Calculations on initially adsorbate-free p(2×2) buckled-dimer Si₀.₅Ge₀.₅(100), bearing 13.1 adsorbed O atoms per nm² (simulation cell with a 1.23 nm² cross-section parallel to the surface) with r2SCAN+rVV10 (remark: a rebuilt layer, which a real surface needn't reach; from a provisional projection; one random arrangement of the alloy) yield a mean O-Si ICOHP (added O bonded to 2 Si, with at least one of those over 0.6 Å above it) of -8.61 eV and a mean O-Si bond order ICOBI (added O bonded to 2 Si, with at least one of those over 0.6 Å above it) of 0.75.